YNiP2(100) slab (space group #119), 9.4 Å film
functional: OFR2
electronic density of states near the Fermi level (within about 0.2 eV): 0.477 states/eV per atom

YRu4P2 (space group P42/mnm), (001) surface, 7.5 Å film
functional: HSE12s
electronic density of states near the Fermi level (within about 0.2 eV): 0.704 states/eV per atom